Calculated properties

r²SCAN with semicore states run on InGaZnO4 (amorphous, low density, 4.75 g/cm³), O atom (bonded to 2 In and 1 Ga at 1.84 to 2.16 Å), melt-quench model no. 3, without defects (remark: such values missed their lab check; a learned potential made the glass) finished: ¹⁷O QCC (C_Q) = 5.93 MHz